| crystal | case | theory | remark | result |
|---|---|---|---|---|
| one Fe atom on free-standing graphene with a Stone-Wales defect | activated state for permeation through the membrane | r2SCAN+rVV10 | - | atom–sheet distance, measured from the sheet's mid-plane 1.10 Å; Fe Bader charge 0.75 e; Hirshfeld atomic spin moment, Fe 0.00 Bohr magnetons; total magnetic moment 0 Bohr magnetons; shortest iron–carbon distance 1.71 Å; deformation energy, E_def, of the 2D sheet 7.13 eV |
| one W atom on free-standing monolayer 1H-WS2 with two S vacancies, one in each face and as close as they can be | at the transition state for passing through | r2SCAN+rVV10 | - | atom–sheet distance, measured from the sheet's mid-plane 0.46 Å; W Bader charge 0.18 e; Hirshfeld atomic spin moment, W 0.00 Bohr magnetons; total magnetic moment 0 Bohr magnetons; nearest-neighbor W-W distance 2.25 Å; shortest tungsten–sulfur distance 2.62 Å |
| single Sb adatom on a free-standing pristine 1H-TaS₂ monolayer | in its adsorbed configuration | rev-vdW-DF2 | the same calculation in r2SCAN+rVV10 missed its lab check | atom–sheet distance, measured from the sheet's mid-plane 3.01 Å |
| pristine monolayer hexagonal BN (h-BN), free-standing, with a single palladium atom on it | activated state for permeation through the membrane | r2SCAN+rVV10 | - | atom–sheet distance, measured from the sheet's mid-plane 0.38 Å; Pd Bader charge -0.03 e; Hirshfeld atomic spin moment, Pd 0.00 Bohr magnetons; total magnetic moment 0 Bohr magnetons; shortest palladium–boron distance 1.96 Å; shortest palladium–nitrogen distance 1.99 Å |
| Ta adatom on free-standing 1H-MoS₂ monolayer with a MoS_6 vacancy, one Mo removed with all six nearest S | in its adsorbed configuration | r2SCAN+rVV10 | this method missed its lab check | atom–sheet distance, measured from the sheet's mid-plane 0.65 Å |
| pristine monolayer hexagonal BN (h-BN), free-standing, with a single tungsten atom on it | in its adsorbed configuration | r2SCAN+rVV10 | this method missed its lab check | atom–sheet distance, measured from the sheet's mid-plane 2.73 Å |
| one Ru atom on free-standing graphene with a divacancy rebuilt as three pentagons and three heptagons | where it lands | r2SCAN+rVV10 | this method missed its lab check | atom–sheet distance, measured from the sheet's mid-plane 1.71 Å |
| Zn (single atom) / free-standing pristine 1L 1T-TiS₂ | activated state for permeation through the membrane | r2SCAN+rVV10 | - | atom–sheet distance, measured from the sheet's mid-plane 0.00 Å; Zn Bader charge 0.74 e; shortest zinc–sulfur distance 2.21 Å; shortest zinc–titanium distance 2.48 Å; deformation energy, E_def, of the 2D sheet 3.51 eV |